r2SCAN+rVV10 gives 2H-tungsten(IV) selenide (#194) ([11-20]–[0001] shear strain: +4.5%) an E_strained − E_unstrained of 1.993 meV atom⁻¹ and a τ_shear of 0.645 GPa.